crystal; symmetry; case; method; result
In3Se4; R-3m; (0001) surface, ending in Se over In; r2SCAN+rVV10; outer atoms move out from slab middle (Se) 0.01 Å
LuCoC2; Amm2; (100)-oriented surface, terminated by a half layer of Lu, with CoC2 beneath; r2SCAN meta-GGA; outer atoms move out from slab middle (Lu) -0.32 Å
AlVO4; I-4; (100)-oriented surface, terminated by a half layer of O, with O beneath; r2SCAN meta-GGA; outer atoms move out from slab middle (O) -0.13 Å
YRh4Ga2Al; R-3m; (10-11)-oriented surface, terminated by a half layer of Y, with Rh beneath; r2SCAN meta-GGA; outer atoms move out from slab middle (Y) 0.07 Å
Ti3SiC2; P63/mmc; (10-10)-oriented surface, terminated by a half layer of TiSi, with TiC beneath; r2SCAN meta-GGA; "outer atoms move out from slab middle (Ti) -0.20 Å; outer atoms move out from slab middle (Si) -0.19 Å"
MgB2C2; Pnnm; (110)-oriented surface, B-terminated, with C and B beneath; r2SCAN meta-GGA; outer atoms move out from slab middle (B) -0.14 Å
KHgSbS3; C2/c; (001)-oriented surface, K-terminated, with Sb beneath; r2SCAN+rVV10; outer atoms move out from slab middle (K) -0.04 Å
Ba(OH)I; Pnma; (101) surface, ending in I over H; r2SCAN+rVV10; outer atoms move out from slab middle (I) 0.04 Å
CaSiTeO6; P312; (11-20)-oriented surface, O-terminated, with O and O beneath; r2SCAN meta-GGA; outer atoms move out from slab middle (O) 0.08 Å
Sc2IrPt; P4/mmm; (001)-oriented surface, terminated by a half layer of Pt, with Sc beneath; r2SCAN meta-GGA; outer atoms move out from slab middle (Pt) -0.22 Å
Cs3Yb(SO4)3; Cc; (010)-oriented surface, CsO-terminated, with Cs beneath; r2SCAN meta-GGA; "outer atoms move out from slab middle (O) -0.08 Å; outer atoms move out from slab middle (Cs) -0.38 Å"
FeTaO4; P2/c; (010)-oriented surface, terminated by 2 O, with Fe beneath; r2SCAN+U; outer atoms move out from slab middle (O) -0.01 Å
Sr3Pt4Al4; I-43m; (110)-oriented surface, terminated by a half layer of Sr, with Pt beneath; r2SCAN meta-GGA; outer atoms move out from slab middle (Sr) -0.31 Å
Cd5ZnO6; C2/m; (10-1) surface, ending in O over Cd5ZnO4; r2SCAN meta-GGA; outer atoms move out from slab middle (O) -0.08 Å
MnNiAs; P-62m; (10-10)-oriented surface, Mn-terminated, with As beneath; r2SCAN meta-GGA; outer atoms move out from slab middle (Mn) -0.17 Å
Fe3Co; I4/mmm; (101)-oriented surface, terminated by a half layer of Fe, with Fe, Fe and Co beneath; r2SCAN meta-GGA; outer atoms move out from slab middle (Fe) -0.17 Å